compound  symmetry  case  theory  result
Rb₂LiRhBr₆  #164  -  PET-MAD-S 1.6 (machine-learned potential)  lowest optical phonon frequency at Γ (imaginary shown as negative) 23.67 1/cm
GaNZn$_3$  Pm$\bar{3}$m  -  PET-OMAD-S (machine-learned potential)  lowest optical phonon frequency at Γ (imaginary shown as negative) -73.05 1/cm
Si2GeSn  P3m1  -1.5% biaxial strain in the (0001) plane  PET-OMAD-S (machine-learned potential)  lowest optical phonon frequency at Γ (imaginary shown as negative) 54.08 1/cm
ScGa2AlN4  P-42m  at 8 GPa  DFT (PBEsol)  lowest optical phonon frequency at Γ (imaginary shown as negative) 181.2 1/cm; mean clamped-ion dielectric constant 5.906